Calculated properties

We ran DFT-r2SCAN on Ni₁₂WMg₃ (P4/mmm) and found that its ΔHf is -0.07 eV/atom.